With r2SCAN with spin-orbit coupling, we obtain for AlCd2AgTe4 [I-42m, No. 121] a spin-orbit split-off energy ΔSO (r2SCAN) of 0.708 eV, a valence-band-edge spin splitting calculated with r²SCAN of 13 meV, a r²SCAN linear spin-splitting constant α_VBM of 0.29 eV Å, a relative weight of the Rashba component in the r2SCAN valence-band-edge spin texture of 0.00 % and a r2SCAN share of the spin texture along one axis near the VBM of 50 %.
Calculations on Hg3MgS4 [P-43m, No. 215] with r2SCAN with spin-orbit coupling yield a spin-orbit split-off energy ΔSO (r2SCAN) of 0.042 eV, a valence-band-edge spin splitting calculated with r²SCAN of 0.000 meV, a r²SCAN linear spin-splitting constant α_VBM of 0.00 eV Å, a relative weight of the Rashba component in the r2SCAN valence-band-edge spin texture of 0.00 % and a r2SCAN spin splitting at the conduction band minimum of 0.000 meV.
With r2SCAN with spin-orbit coupling, we obtain for BeZn3Te4 [I-42m, No. 121] a spin-orbit split-off energy ΔSO (r2SCAN) of 0.881 eV, a valence-band-edge spin splitting calculated with r²SCAN of 0.000 meV, a r²SCAN linear spin-splitting constant α_VBM of 0.01 eV Å, a relative weight of the Rashba component in the r2SCAN valence-band-edge spin texture of 0.00 % and a r2SCAN spin splitting at the conduction band minimum of 8 meV.
Calculations on chalcopyrite AlAgTe2 with r2SCAN with spin-orbit coupling yield a spin-orbit split-off energy ΔSO (r2SCAN) of 0.637 eV, a valence-band-edge spin splitting calculated with r²SCAN of 24 meV, a r²SCAN linear spin-splitting constant α_VBM of 0.42 eV Å, a relative weight of the Rashba component in the r2SCAN valence-band-edge spin texture of 0.00 % and a r2SCAN share of the spin texture along one axis near the VBM of 50 %.
Calculations on SnMgCu2Te4 [I-42m, No. 121] with r2SCAN with spin-orbit coupling yield a spin-orbit split-off energy ΔSO (r2SCAN) of 0.483 eV, a valence-band-edge spin splitting calculated with r²SCAN of 10 meV, a r²SCAN linear spin-splitting constant α_VBM of 0.24 eV Å, a relative weight of the Rashba component in the r2SCAN valence-band-edge spin texture of 0.00 % and a r2SCAN share of the spin texture along one axis near the VBM of 50 %.
With r2SCAN with spin-orbit coupling, we obtain for BeHgSe2 [I-42d, No. 122] a spin-orbit split-off energy ΔSO (r2SCAN) of 0.347 eV, a valence-band-edge spin splitting calculated with r²SCAN of 16 meV, a r²SCAN linear spin-splitting constant α_VBM of 0.34 eV Å, a relative weight of the Rashba component in the r2SCAN valence-band-edge spin texture of 0.00 % and a r2SCAN share of the spin texture along one axis near the VBM of 50 %.